Simulation summary

barium strontium copper oxide (BaSrCu₂O₄) (Amm2), (1 0 0)-oriented surface, outermost layer BaCuO₂, subsurface SrCuO₂, from the bulk band edges by HSE06 -> electron affinity 0.87 eV